Simulation summary

rutile (TiO2), vanadium on the Ti site; HSE06 hybrid DFT; E(+/0) - E_VBM: 1.53 eV; donor ionization energy (+/0): 1.88 eV; acceptor ionization energy (0/-): 2.14 eV; E_CBM - E(0/-): 1.27 eV; E(-/2-) - E_VBM: 3.27 eV; E_CBM - E(-/2-): 0.14 eV
diamond cubic Si (Fd-3m), B on Si's site next to Se on Si's site; HSE06 hybrid DFT; E(+/0) - E_VBM: 0.87 eV; donor ionization energy (+/0): 0.27 eV